DFT results

Task: estimate the r²SCAN result for V_Ag (q = 0) in Sr3Ag2Zn9 (Immm) (in the silver-rich limit) (remark: ends as Zn on Ag's site, 4.7 Å from a vacancy of Zn).
Answer: defect formation energy 0.77 eV